DFT results

formula  case  theory  remark  isotropic ¹⁷O hyperfine coupling [MHz]  principal ¹⁷O hyperfine value (smallest in size) [MHz]  principal ¹⁷O hyperfine value (middle in size) [MHz]  principal ¹⁷O hyperfine value (largest in size) [MHz]
melt-quenched amorphous InGaZnO₄ (quench rate 270 K/ps)  O atom (neighbours Ga at 1.81 Å (which has 4 O), In at 2.07 Å (5 O), In at 2.14 Å (4 O); 4.47 Å from the defect) at an O vacancy holding one H (charge 0; as H on metal; the missing O was bonded to 2 In and 1 Zn; nearest metals In at 2.0 Å, Zn at 2.1 Å, In at 2.6 Å, Ga at 3.2 Å and Ga at 3.3 Å)  r2SCAN  not checked against measurements; a learned potential made the glass; it may ionize in a larger cell; this form is never the stable one in HSE06  -64.9  -58.0  -58.4  -78.1